compound  case  method  remark  transition-state energy (relative to the separated reactants) [eV]  activation barrier (from the adsorbed state) [eV]  reaction energy (from the separated reactants to the adsorbed products) [eV]  reaction energy (from the separated reactants to the separated products) [eV]
a-SiO<sub>2</sub> with an OH site density of 4.1 sites/nm²  reaction O-H* + Zr(NMe2)4 → O-Zr(NMe2)3* + HNMe2 (Zr(NMe2)4 = tetrakis(dimethylamido)zirconium) at a full inhibitor layer of (dimethylamino)trimethylsilane (bound by SiMe3(NMe2) + H* → SiC3H9* + C2H7N; 2.8 per nm²), 1.45 nm² cell  HSE06-D3(BJ)//r²SCAN+rVV10  not checked against measurements; one patch of a glass that a learned potential made; the slab has a lower form  0.91  1.68  0.17  0.24